Computed values

| compound | symmetry | case | theory | remark | result |
|---|---|---|---|---|---|
| ScICl | P1 | +1.5% biaxial strain in the (001) plane | r²SCAN+D3(BJ) | - | ΔE vs. the undeformed cell 4.121 meV atom⁻¹; average in-plane stress (tensile positive) 0.660 GPa |
| HgCl2 | Pnma | +3% biaxial strain in the (100) plane | rev-vdW-DF2 | - | ΔE vs. the undeformed cell 3.206 meV atom⁻¹ |
| Pb3STe2 | Immm | (010) biaxial strain, ε = -1.5% | PET-OMat-S (machine-learned potential) | - | ΔE vs. the undeformed cell 5.451 meV atom⁻¹; average in-plane stress (tensile positive) -1.867 GPa |
| C24H18N6 | P-1 | (010) biaxial strain, ε = +1.2% | PET-OMat-S+D3(BJ) (machine-learned potential) | - | ΔE vs. the undeformed cell 0.407 meV atom⁻¹; average in-plane stress (tensile positive) 0.169 GPa |
| Hf2Zr2Al3 | P6/mmm | (0001) biaxial strain, ε = +1% | MACE-MPA-0 (machine-learned potential) | - | ΔE vs. the undeformed cell 2.453 meV atom⁻¹; average in-plane stress (tensile positive) 1.998 GPa |
| X2-Y2SiO5 | - | +2% biaxial (001) strain at constant perpendicular cell length | PBEsol | - | ΔE vs. the undeformed cell 7.758 meV atom⁻¹; average in-plane stress (tensile positive) 5.024 GPa |
| AgAu2Pb | Cmc21 | -2.25% biaxial strain in the (100) plane | MACE-MPA-0 (machine-learned potential) | - | ΔE vs. the undeformed cell 2.206 meV atom⁻¹; average in-plane stress (tensile positive) -0.635 GPa |
| Sr2CuPd3P4 | P-4m2 | (001) biaxial strain, ε = +3% | PET-OMat-S (machine-learned potential) | - | ΔE vs. the undeformed cell 11.78 meV atom⁻¹; average in-plane stress (tensile positive) 3.328 GPa |
| ordered NbAs0.5P0.5 | Cm | [001] axis strained uniaxially by -1.5% | SevenNet-0 (machine-learned potential) | - | ΔE vs. the undeformed cell 1.915 meV atom⁻¹; uniaxial stress σ (positive in tension) -2.377 GPa |
| ZrRhAl5 | P4/mmm | -2.4% biaxial (100) strain at constant perpendicular cell length | SevenNet-l3i5 (machine-learned potential) | - | ΔE vs. the undeformed cell 16.77 meV atom⁻¹; average in-plane stress (tensile positive) -6.769 GPa |
| Ti2Cu3 | I4/mmm | +1.5% shear, axes [001] and [100] | PET-OMat-S (machine-learned potential) | - | ΔE vs. the undeformed cell 0.727 meV atom⁻¹; shear stress τ 1.112 GPa |
| 1T-PtS2 | - | +2.25% shear, axes [1-100] and [0001] | PET-OMat-S+D3(BJ) (machine-learned potential) | doubtful: it relaxed to a cell whose proportions differ from the given one's by over 8% | ΔE vs. the undeformed cell 1.045 meV atom⁻¹; shear stress τ 0.934 GPa |
| CoAl2SO8 | Cmmm | (001) biaxial strain, ε = +1.6% | PBEsol | doubtful: two programs disagree under PBEsol | ΔE vs. the undeformed cell 5.097 meV atom⁻¹ |
| Y2CuZn4Ga3 | P-4m2 | (100) biaxial strain, ε = -2% | r²SCAN | - | ΔE vs. the undeformed cell 8.695 meV atom⁻¹; average in-plane stress (tensile positive) -4.006 GPa |
| Zr5NiZn4 | P4/mmm | (001) biaxial strain, ε = -0.8% | MACE-MPA-0 (machine-learned potential) | - | ΔE vs. the undeformed cell 0.708 meV atom⁻¹; average in-plane stress (tensile positive) -0.777 GPa |
| Mg2CdS2Te | Cmc2_1 | (001) biaxial strain, ε = +3% | r²SCAN | - | ΔE vs. the undeformed cell 11.92 meV atom⁻¹; average in-plane stress (tensile positive) 2.376 GPa |